Computed values

[PET-OMat-S+D3(BJ) (machine-learned potential)] N8 Si3 Sn3 [C2, monoclinic], uniaxial strain ε = +1% along [001]: energy relative to the unstrained structure = 0.548 meV/atom, longitudinal stress in uniaxial tension (+) or compression (−) = 1.443 GPa
[PBEsol] Mo1 O6 Sr3 [P2₁/c, monoclinic], (100)-plane biaxial strain: -1%: energy relative to the unstrained structure = 1.402 meV/atom, mean in-plane stress σ∥ (positive = tensile) = -1.371 GPa
[r²SCAN] Ga7P5Sb2 [R3m] (remark: doubtful: the gap is so narrow that the bands may be crossed or inverted): computed band gap = 0.12 eV
[WC] Cs3InF6 [Fm-3m]: enthalpy of formation = -2.70 eV atom⁻¹